Ru2Co3Zn5 in P-6m2 by PBE -> electronic DOS in a window of about ±0.2 eV centered on the Fermi energy 0.765 states/eV per atom, spin polarisation of the electronic states near the Fermi level -13.73 %, largest single-site spin moment (m_max) 1.101 μ_B
monoclinic CuZn2Mn9O16 in C2 by PBE+U -> largest single-site spin moment (m_max) 4.540 μ_B
Li6PAs in P-6m2, +4.5% biaxial strain in the (10-10) plane by PBEsol -> reciprocal of the direction-averaged inverse hole effective mass 0.435 m_e
monoclinic ZrMoO4 in P21 by PBEsol -> a-axis length 5.037 angstrom, cell parameter along the b axis 5.069 angstrom, c 5.227 angstrom, calculated density 6.382 g/cm³, avg. NN distance rNN 2.040 angstrom, ∠(a, c) of the conventional cell 101.6 °
trigonal ordered AlTe0.5Se0.25S0.25 in P3m1 by PET-MAD-S 1.6+D3(BJ) (machine-learned potential) -> minimum optical phonon frequency ω_min at the Γ point (imaginary modes negative) 23.15 cm^-1
orthorhombic HfMoSi4 in F222 by PBEsol -> electronic DOS in a window of about ±0.2 eV centered on the Fermi energy 0.313 states/eV per atom
AgCu2Al in F-43m by PBE -> average volume per atom 14 A^3/atom
orthorhombic Eu3ReC7 in Cmcm by PBE+U -> net magnetic moment μ 1.9 μB/atom
trigonal Cs2HfMgBr6 in P-3m1 by RPBE -> minimum optical phonon frequency ω_min at the Γ point (imaginary modes negative) -68.96 cm^-1
monoclinic Ga4Al2P3As3 in Cm, +2% uniaxial strain along [010] by GFN1-xTB (tight binding) -> elastic strain energy 2.472 meV per atom, uniaxial stress σ (positive in tension) 1.740 GPa
tetragonal ordered AlP0.75As0.25 in I-42m by PET-OMAD-S (machine-learned potential) -> average volume per atom 21 A^3/atom
face-centered cubic Pd by AM05 -> single-crystal elastic constant C44 76.53 GPa, polycrystalline Poisson's ratio ν (Hill average) 0.378, longitudinal sound velocity vl (polycrystalline) 4.734 km/s, polycrystalline shear wave velocity 2.098 km/s, Debye temperature from elastic wave velocities 289.2 K [experiment: C44 71.7 GPa (single crystal, 300 K, adiabatic), Poisson's ratio 0.39 (296 K, annealed), longitudinal speed of sound 4540 m/s, or 4.54 km/s (fcc, 293 K), transverse speed of sound 1900 m/s (fcc), Debye temperature 275 K (fcc, 298 K, calorimetric)]
GeTe, two-dimensional (2D) nanosheet by PBE (remark: without LO-TO splitting) -> maximum zone-center phonon frequency (no LO-TO splitting) 196 cm^-1
BaNi4PbSi2 in P-6m2 by r²SCAN -> electronic DOS in a window of about ±0.2 eV centered on the Fermi energy 0.661 states/eV per atom
InGaO2 in P3m1 by PBE -> formation enthalpy -1.3 eV/atom
TaZr2NbSi4 in Pmmm by PBEsol -> electronic DOS in a window of about ±0.2 eV centered on the Fermi energy 0.487 states/eV per atom
rhombohedral MgPtO2 in R-3m, +3% uniaxial strain along [11-20] by PBE -> c 18.33 angstrom, calculated density 8.850 g/cm³, avg. NN distance rNN 1.964 angstrom, shortest Pt–neighbor distance in the first coordination shell 1.938 angstrom, maximum first-shell Pt–neighbour separation r_max 1.938 angstrom, mean strain normal to the load axis -0.875 %
rhombohedral AgCu3O2 in R-3m, at 8 GPa by PBEsol -> theoretical lowest direct bandgap 0.837 eV
trigonal GaVC2 in P3m1, +2% biaxial strain in the (0001) plane, other dimensions held by PBE -> elastic strain energy 9.316 meV per atom, direction-averaged in-plane stress σip (positive for tension) 6.625 GPa
rhombohedral CaFe2HfO6 in R32 by PBE -> net magnetic moment μ 0.6 μB/atom
monoclinic Pd3NiGe2Si2 in Pm, -1.5% uniaxial strain along [100] by MACE-MPA-0 (machine-learned potential) -> elastic strain energy 1.424 meV per atom, uniaxial stress σ (positive in tension) -2.041 GPa
cubic Na3TlF6 in Fm-3m by r²SCAN -> electron effective mass m* 0.66 m_e
monoclinic ordered Sn0.5Ge0.5Sb2Se4 in Cm, +1.5% uniaxial strain along [100] by PBE -> theoretical E_gap 0.2 eV
cubic Na3CuBr4 in P-43m by MACE-MPA-0 (machine-learned potential) -> minimum optical phonon frequency ω_min at the Γ point (imaginary modes negative) 29.20 cm^-1